First-principles data

Within rev-vdW-DF2, the F-transfer step from adsorbed MoOF$_{4}$ to the Mo(110) surface, MoOF$_{4}$* → MoOF$_{3}$* + F* (remark: it probably has a faster way to split) is found to have a TS Mo···F distance (bond cleavage) of 2.42 Å, a magnitude of the imaginary frequency at the transition state in the rigid-slab approximation of 146 cm^-1, a net Bader charge of the adsorbate at the transition state of -2.38 e and a ZPE(TS) − ZPE(reactant state) of -0.02 eV.
Within rev-vdW-DF2, MoF$_{5}$* dissociation to MoF$_{4}$* + F* over the hexagonal MoSi$_{2}$(10-11) surface with Si termination (remark: the surface itself rearranges; it probably has a faster way to split; further bonds break past the saddle) is found to have a TS Mo···F distance (bond cleavage) of 2.54 Å, a magnitude of the imaginary frequency at the transition state in the rigid-slab approximation of 145 cm^-1, a net Bader charge of the adsorbate at the transition state of -2.46 e and a ZPE(TS) − ZPE(reactant state) of -0.01 eV.
F loss from adsorbed Mo(NH)F$_{3}$ to give Mo(NH)F$_{2}$* and F* on β-Mo$_{2}$N(001) with Mo/N termination was studied in rev-vdW-DF2, where its TS Mo···F distance (bond cleavage) equals 3.45 Å, its magnitude of the imaginary frequency at the transition state in the rigid-slab approximation equals 49 cm^-1, its net Bader charge of the adsorbate at the transition state equals -1.43 e and its ZPE(TS) − ZPE(reactant state) equals -0.02 eV.
the elementary step MoF$_{6}$* + SiCl$_{3}$* → MoF$_{5}$* + SiCl$_{3}$F* on Si-terminated Mo$_{3}$Si(110) was studied in rev-vdW-DF2 (remark: the saddle is only one stage's, and another may be higher; DFT didn't follow the whole path), where its TS Mo···F distance (bond cleavage) equals 1.94 Å, its r(F···Si) of the newly forming bond in the transition structure equals 2.41 Å, its magnitude of the imaginary frequency at the transition state in the rigid-slab approximation equals 98 cm^-1, its net Bader charge of the adsorbate at the transition state equals -2.00 e and its ZPE(TS) − ZPE(reactant state) equals 0.03 eV.